Calculated properties

HSE06 predicts that a Pt substitutional (Pt_Si) in Si (+1 charge state with 1 unpaired e⁻) (remark: rough, as its electronic state depends on the k-points) has a separation between the platinum atom and each of its 3 nearest silicon atoms of 2.36 Å, a k_stretch(Pt–Si) for the 3 nearest Si atoms of 7.2 eV/Å², an interatomic distance r(Pt–Si) to the 4th closest Si atom of 2.37 Å and a Pt–Si stretching force constant for the 4th nearest Si atom of 7.7 eV/Å². r2SCAN-D4/SMD//B3LYP-D4 predicts that H₃O⁺-mediated In–N bond hydrolysis in In(OH)₂(H₂O)–NH₂ (InN cluster model) in aqueous solution (hydrolysis in 1 M etchant with 3 extra explicit solvent waters) (remark: this method missed its lab check; includes the metal's uptake of water; the metal may hold too few waters) has a Gibbs free energy of association of the separated reactants into the reactant complex at 25 °C of -44.9 kJ mol⁻¹, a free energy change from the separate reactants to the In-N bond-breaking transition state at 25 °C of 3.4 kJ mol⁻¹ and a Gibbs free energy change from the separated reactants to the product complex at 25 °C of -34.3 kJ mol⁻¹.